crystal  space group  system  method  lowest optical phonon at the zone centre (negative if imaginary) [cm⁻¹]
tetragonal Zn2SSe  P-4m2  uniaxial [100] strain of -1.5%  Stillinger-Weber (force field)  137.5
tetragonal Fe2PdNi  P4/mmm  -  MACE-MPA-0 (machine-learned potential)  143.7
rhombohedral Al2CS  R3m  -  DFT-PBE  149.9
orthorhombic YTiCoNi  Pmc21  -  SevenNet-0 (machine-learned potential)  52.31
tetragonal CsKSn2Br6  P4/mmm  -  SevenNet-l3i5 (machine-learned potential)  -36.54
tetragonal lanthanum aluminate  I4/mcm  -  PET-MAD-S 1.6 (machine-learned potential)  -48.99
trigonal InGa3Sb4  P3m1  -  PET-MAD-S 1.6 (machine-learned potential)  20.94
trigonal Mg3Zn2CdSe6  P31m  -  PBEsol+U  46.97